First-principles data

Crystal  Functional  Remark  W-C distance in the transition state (breaking bond) [Å]  Net Bader charge on the adsorbate in the transition state [e]  Zero-point correction to the forward barrier [eV]
W–(CH₃)₃CN bond cleavage in adsorbed W((CH₃)₃CN) on W(110), with both fragments staying adsorbed  rev-vdW-DF2  the saddle has no imaginary mode on a rigid slab; the path may not begin at the reactant's pose  2.77  -1.04  -0.02